Calculated properties

Formula	Symmetry	Case	Functional	Remark	Result
Ca3AuIn3Ge2	P31m	neutral Ge vacancy, 27-atom cell	r2SCAN meta-GGA	-	density of states within about 0.4 eV of the Fermi level 0.235 states/eV per atom
Pt4SSe5Te2	P1, #1	-	HISS	-	density of states within about 0.4 eV of the Fermi level 0.145 states/eV per atom
SrLaO	P-1, #2	-	DFT (PBEsol)	-	density of states within about 0.4 eV of the Fermi level 0.996 states/eV per atom
Mg14InBi	P4/mmm, #123	neutral antisite In on the Mg sublattice (site 3 of 5), 32-atom cell	r2SCAN meta-GGA	-	density of states within about 0.4 eV of the Fermi level 0.390 states/eV per atom
Ti3Zr2C2N3	C2/m	-	DFT (PBEsol)	-	density of states within about 0.4 eV of the Fermi level 0.319 states/eV per atom
V10Co	C2/m	-	r2SCAN+rVV10	-	density of states within about 0.4 eV of the Fermi level 1.197 states/eV per atom
YScPt2	P21/m	-	r2SCAN+SOC	-	density of states within about 0.4 eV of the Fermi level 0.500 states/eV per atom
Pt5Al	C2/m	Cu substituting for Pt (site 2 of 3), 1 in 30	r2SCAN meta-GGA	-	density of states within about 0.4 eV of the Fermi level 0.718 states/eV per atom
Y6BS5	C2/m, #12	neutral S self-interstitial, 36-atom cell	vdW-DF-cx	-	density of states within about 0.4 eV of the Fermi level 0.333 states/eV per atom
Fe2CoSnN	P4/mmm, #123	neutral antisite Co on the Sn sublattice, 30-atom cell	HSE06 hybrid DFT	-	density of states within about 0.4 eV of the Fermi level 0.250 states/eV per atom; spin polarisation near the Fermi level -24.34 %; net spin moment of the cell 40.19 μB; largest spin moment on one atom 2.579 μB
TiIrGe	Pnma, #62	neutral missing Ti atom, 24-atom cell	HSE06 hybrid DFT	-	density of states within about 0.4 eV of the Fermi level 0.360 states/eV per atom
Y8C3NS4	R-3m, #166	neutral missing S atom (site 2 of 2), 32-atom cell	HSE03	-	density of states within about 0.4 eV of the Fermi level 0.187 states/eV per atom
In2Al2N3P	Pm, #6	neutral antisite In on the P sublattice, 32-atom cell	OFR2	-	density of states within about 0.4 eV of the Fermi level 0.068 states/eV per atom
YNiGe	Pnma, #62	-	HSE12	-	density of states within about 0.4 eV of the Fermi level 0.378 states/eV per atom
BaMgZn2	R-3m, #166	Ag-on-Mg substitution, 25% Ag	r2SCAN+SOC	-	density of states within about 0.4 eV of the Fermi level 0.634 states/eV per atom
Pd5Ag7	C2/m, #12	-	optPBE-vdW	-	density of states within about 0.4 eV of the Fermi level 0.458 states/eV per atom
Nb4Mo3Fe	Pmmm, #47	-	r2SCAN meta-GGA	-	density of states within about 0.4 eV of the Fermi level 0.735 states/eV per atom; spin polarisation near the Fermi level 8.91 %; largest spin moment on one atom 2.147 μB
NiAg11Sn4	Pmm2, #25	In-on-Ag substitution (site 1 of 7), 1 in 22	r2SCAN+SOC	-	density of states within about 0.4 eV of the Fermi level 0.329 states/eV per atom
A15 V3Co	-	Ge-on-Co substitution, 1 in 8	r2SCAN+rVV10	-	density of states within about 0.4 eV of the Fermi level 0.961 states/eV per atom
BaNb7O9	P4/mmm, #123	Cl-on-O substitution (site 1 of 4), 1 in 18	r2SCAN meta-GGA	-	density of states within about 0.4 eV of the Fermi level 0.244 states/eV per atom
LaPdAuSn2	P4/nmm, #129	neutral antisite Sn on the Pd sublattice, 30-atom cell	r2SCAN meta-GGA	-	density of states within about 0.4 eV of the Fermi level 0.378 states/eV per atom
Pd4AgAu2	C2/c, #15	-	r2SCAN meta-GGA	-	density of states within about 0.4 eV of the Fermi level 0.987 states/eV per atom; energy of mixing from Pd4Au3 and Pd4Ag3 in the Immm structure -8.203 meV/atom
Sn4S3SeTe4	Cm, #8	neutral missing Sn atom (site 3 of 3), 48-atom cell	OFR2	-	density of states within about 0.4 eV of the Fermi level 0.329 states/eV per atom
CuInCr4S8	F-43m	Cl substituting for S (next to 3 Cr and 1 In), 1 in 16	DFT (PBEsol)	doubtful: the moment doesn't fit the electron count, so bands are partly filled on this k-mesh	density of states within about 0.4 eV of the Fermi level 0.245 states/eV per atom; spin polarisation near the Fermi level -22.50 %; net spin moment of the cell 23.14 μB; largest spin moment on one atom 2.717 μB